First-principles data

HSE06 hybrid DFT predicts that Cd2Sn4SeS5 [Amm2, no. 38] (remark: doubtful: it includes the strain energy of another functional's geometry) has an energy of mixing from CdSn2S3 and CdSn2Se3 in the I4/mmm structure of 5.998 meV/atom.
MS-B86bl gives As substituting for Ge (next to 1 Ge, 1 Si and 2 Sn) in Sn3Ge3Si4 [Cm] (1 in 9) (remark: doubtful: it includes the strain energy of another functional's geometry) a substitution energy of 0.52 eV.
HSE06 hybrid DFT predicts that ScAlGe(100) [Cmcm, no. 63] (3.9 Å thick layer) has a density of states within about 0.2 eV of the Fermi level of 0.321 states/eV per atom.
PET-MAD-S 1.6 (machine-learned potential) gives a sheet of Pt3S2TeSe3 an energy of mixing from Pt3S2Se4 and Pt3S2Te4 as such sheets of 4.808 meV/atom.
r2SCAN meta-GGA predicts that Pt_{Au} (next to 10 Au and 2 Ni) in NiAu7 [Fm-3m, no. 225] (sublattice concentration 1/28) (remark: doubtful) has a density of states within about 0.4 eV of the Fermi level of 0.498 states/eV per atom.
DFT (PBEsol) gives TiMnRhGe(110) [F-43m, no. 216] (12.6 Å thick layer) a largest spin moment on one atom of 2.804 μB.
HSE06 hybrid DFT predicts that Ti2NbSn [Cmcm, no. 63] has a density of states within about 0.2 eV of the Fermi level of 0.586 states/eV per atom.
DFT (PBEsol) gives a neutral Nb-on-Al antisite in Nb2Cr3Al [R-3m] (24-atom cell) a density of states within about 0.4 eV of the Fermi level of 0.712 states/eV per atom.
PBEsol+DMFT gives N_{O} in Li8NbO6 [R-3, no. 148] (16.7% N-doped) a largest lasting moment of a d shell in the paramagnet of 0.000 μB and a largest instantaneous moment of a d shell of 1.451 μB.
HISS predicts that Sc4TiN4 [I4/m, no. 87] has a calculated band gap of 0.00 eV.
DFT (PBEsol) predicts that ordered Cs0.5Rb0.5H [Cmmm, no. 65] (+1.2% biaxial strain in the (110) plane) has a lattice constant a of 5.086 Å, a lattice constant b of 5.197 Å and a lattice constant c of 7.361 Å.
optB88-vdW predicts that Hf2Nb3C2N3(100) [C2/m, no. 12] (4.6 Å thick layer) (remark: doubtful: it includes the strain energy of another functional's geometry) has a surface energy of 3.95 J/m2.
r2SCAN meta-GGA predicts that InGa3Al3N7 [Cm, no. 8] has a mean distance from In to its 4 nearest neighbours of 2.128 Å and a mean distance from Ga to its 4 nearest neighbours of 1.959 Å.
r2SCAN meta-GGA gives K3NaCu2As2 [Pm] a lattice constant a of 6.048 Å, a lattice constant b of 5.634 Å and a lattice constant c of 6.353 Å.
DFT-LDA predicts that RbNbCl6 [R-3] has a volume of 24.1 Å³/atom.
DFT (PBEsol) gives Kr_{i}^{×} in MgY2Pd3Al4 [P-4m2, no. 115] (30-atom simulation cell, with respect to the elemental phases) a formation energy of 4.69 eV.
SevenNet-0 (machine-learned potential) gives In_{Tl} (site 1 of 2) in CsRbTl2I4 [P2/m, no. 10] (sublattice concentration 1/8) a substitution energy of 0.43 eV.
r2SCAN meta-GGA predicts that Hf2PtNiGe2 [Cm] has a volume of 17.8 Å³/atom.
HSE12 predicts that CoAg(11-20) [P3m1, no. 156] (6.7 Å thick layer) (remark: doubtful: the cells may be in different spin or electronic states, so their differences needn't come from the stated change) has a magnetic moment of 1.04 μB/atom.
DFT (PBEsol) gives the (100) surface of imiterite (Ag2HgS2) [P21/c] (11.6 Å film) an electron affinity of 4.87 eV.
DFT-LDA gives Rh2Ir5Pt [C222, no. 21] (remark: doubtful: it includes the strain energy of another functional's geometry) an energy of mixing from RhPt3 and RhIr3 in the I4/mmm structure of 13.22 meV/atom.
WC predicts that Cd substituting for In (site 1 of 2) in CrAu12In3 [P4/mmm] (1 in 6) has a density of states within about 0.4 eV of the Fermi level of 0.365 states/eV per atom, a spin polarisation near the Fermi level of 0.87 %, a net spin moment of the cell of 8.628 μB and a largest spin moment on one atom of 3.828 μB.
r2SCAN meta-GGA predicts that Cs2CaZn2Se2S2 [C2/m] has an elastic Debye temperature of 222.5 K.
HSE06 hybrid DFT predicts that HgZn3STe3(11-20) [P3m1, no. 156] (8.5 Å thick layer) has a calculated band gap of 2.20 eV.
SevenNet-0 (machine-learned potential) gives V_{Al}^{×} (next to 11 Al, 1 Cu, 1 Ir and 2 Pt) in IrPt2CuAl8 [C222, no. 21] (36-atom simulation cell, with respect to the elemental phases) a formation energy of 1.17 eV.
CHGNet 0.3.0 (machine-learned potential) predicts that the (100) surface of PuMn2Si2 [I4/mmm] (3.8 Å film) has a surface energy of 1.42 J/m2.
MS-B86bl gives Ta_{Nb} in a sheet of NbTe3 (sublattice concentration 1/8) a density of states within about 0.4 eV of the Fermi level of 0.441 states/eV per atom.
DFT (PBEsol) predicts that v_{Ta}^{×} (site 1 of 3) in Ta4NbVN6 [P-6, no. 174] (36-atom supercell) has a density of states within about 0.4 eV of the Fermi level of 0.247 states/eV per atom.
HISS gives V_{Ti}^{×} (site 2 of 2) in Ti3GeO8 [Cmmm, no. 65] (24-atom supercell) a calculated widest gap near the Fermi level of 1.897 eV, a calculated gap between filled and empty levels of 0.524 eV, a net spin moment of the cell of 4 μB and a largest spin moment on one atom of 0.887 μB.
vdW-DF3-opt2 gives O_{i}^{×} in Ta2V3W [R-3m, no. 166] (24-atom supercell) (remark: doubtful: the average over energy may be far from the value at the Fermi level itself, and can even change the other way) a density of states within about 0.4 eV of the Fermi level of 0.668 states/eV per atom.
GAM predicts that the (0001) surface of Mg4Pt3 [R-3m] (14.1 Å film) (remark: doubtful) has a density of states within about 0.2 eV of the Fermi level of 0.379 states/eV per atom.
r2SCAN meta-GGA predicts that V_{Sc}^{×} in ScAgZn2 [Fm-3m, no. 225] (32-atom simulation cell, with respect to the elemental phases) has a formation energy of 1.29 eV.